DFT results

amorphous indium gallium zinc oxide with an atomic ratio of In:Ga:Zn = 2:1:3, O atom (bonded to 2 In and 1 Zn; 3.33 Å from the defect) at an O vacancy holding two H (charge +2; as one H on metal and a hydroxyl; the missing O was bonded to 3 In and 1 Zn; nearest metals In at 2.1 Å, In at 2.1 Å, Zn at 2.5 Å, In at 2.6 Å and Zn at 3.2 Å); r2SCAN meta-GGA (remark: such values missed their lab check; a learned potential made the glass); quadrupole coupling C_Q of ¹⁷O 3.19 MHz; field-gradient asymmetry η 0.78
non-crystalline Ga-Zn oxide of metal composition Ga:Zn = 1:2, O atom (bonded to 3 Ga and 1 Zn; 2.68 Å from the defect) at interstitial H (charge -1; as H on metal; nearest metals Ga at 1.6 Å, Ga at 2.4 Å, Zn at 3.0 Å, Zn at 3.2 Å and Zn at 3.3 Å); LAK on r²SCAN geometries (remark: such values missed their lab check; a learned potential made the glass; usually not the lowest form at this charge; includes a lasting rearrangement of the glass); quadrupole coupling C_Q of ¹⁷O 3.43 MHz
amorphous InGaZnO4 (cooled at 270 K/ps), O atom (bonded to 1 In, 1 Ga and 1 Zn; 3.67 Å from the defect) at interstitial H (charge +1; as a hydroxyl; nearest metals Zn at 2.3 Å, Zn at 2.5 Å, Ga at 2.7 Å, Ga at 3.0 Å and In at 3.0 Å); HSE06 on r²SCAN geometries (remark: such values missed their lab check; a learned potential made the glass); quadrupole coupling C_Q of ¹⁷O 5.50 MHz
non-crystalline Ga-Zn oxide of metal composition Ga:Zn = 2:1, O atom (neighbours Ga at 1.89 Å (which has 4 O), Ga at 1.91 Å (5 O), Ga at 1.98 Å (5 O), Zn at 2.12 Å (4 O); 3.74 Å from the defect) at an O vacancy (charge +2; the missing O was bonded to 2 Ga and 1 Zn; nearest metals Zn at 2.2 Å, Ga at 2.9 Å, Ga at 3.4 Å, Ga at 3.4 Å and Zn at 3.4 Å); LAK on r²SCAN geometries (remark: such values missed their lab check; a learned potential made the glass; includes a lasting rearrangement of the glass); quadrupole coupling C_Q of ¹⁷O 3.36 MHz; field-gradient asymmetry η 0.32